DFT results

V_Zn⁰ in Cd2SeTe3Zn2 in C2 was studied in r2SCAN+rVV10, where its change in net spin moment caused by a single vacancy equals 0.86 μ_B.
V_O⁰ in Ag7O24V8 in Pm was studied in r2SCAN meta-GGA, where its change in net spin moment caused by a single vacancy equals -3.03 μ_B.
V_Ga⁰ in CoGaPtTi in F-43m was studied in r2SCAN meta-GGA, where its change in net spin moment caused by a single vacancy equals -2.91 μ_B.
V_Fe⁰ in Co2FePd3 in Cmmm was studied in r2SCAN meta-GGA, where its change in net spin moment caused by a single vacancy equals -2.89 μ_B.
Within r2SCAN meta-GGA, V_Sc⁰ in AsBr2La8SbSc8Se20 in P1 is found to have a change in net spin moment caused by a single vacancy of 1 μ_B.
V_O⁰ in O6Sc2W in P321 was studied in r2SCAN meta-GGA (remark: unsure), where its change in net spin moment caused by a single vacancy equals 0.00 μ_B.
A neutral Cu vacancy in KNa2CuGe3Si in Pmn21 was studied in r2SCAN meta-GGA, where its change in net spin moment caused by a single vacancy equals 0.00 μ_B.
Within r2SCAN meta-GGA, V_Cd⁰ in Cd2HgO3 in R-3m is found to have a change in net spin moment caused by a single vacancy of 1.94 μ_B.